Calculated properties

| crystal | case | theory | remark | quadrupole coupling C_Q of ¹¹⁵In [MHz] |
|---|---|---|---|---|
| amorphous InGaZnO4 generated with a cooling rate of 3 K/ps | In atom (bonded to 5 O; 3.86 Å from the defect) at an O vacancy (charge +2; the missing O was bonded to 1 In, 1 Ga and 2 Zn; nearest metals Zn at 1.8 Å, Zn at 1.8 Å, Ga at 2.7 Å, In at 3.0 Å and Zn at 3.0 Å) | HSE06 on r2SCAN geometries | such values missed their lab check, which had only other elements; a learned potential made the glass; includes a lasting rearrangement of the glass | 167 |